| Formula | Space group | Case | Functional | Result |
|---|---|---|---|---|
| Ca2MnBr6 | C2/m | - | r²SCAN+rVV10 | calculated energy band gap 3.08 eV |
| ThZrTiO6 | Cm | (010) surface, 3.9 Å film | DFT (r2SCAN) | ionization potential 6.99 eV |
| TlBr | Cmcm | sheet, 1 layer | r²SCAN+rVV10 | ionization potential 5.52 eV |
| orthorhombic intermetallic TaWMo2(010) | No. 71 | film 6.7 angstroms in thickness | hybrid DFT (HSE06) | electronic density of states near the Fermi level (within about 0.2 eV) 0.774 states/eV per atom |
| FeCoNi4 | Pmm2 | (110) surface, 6.0 Å film | DFT (r2SCAN) | magnetization M 1.32 μ_B/atom |
| Cd4ZnSe4Te | Cm | neutral Te interstitial, 30-atom cell | DFT (r2SCAN) | largest displacement of a host atom 1.461 Å |
| rhombohedral TiMoC (titanium molybdenum carbide) | No. 160 | (11-20) face, film 6.0 angstroms in thickness | r²SCAN+SOC | vacuum work function 3.35 eV |
| monoclinic Mg3S2Te | No. 8 | - | HSEsol | hole conductivity effective mass (directional harmonic mean) 0.609 m_0 |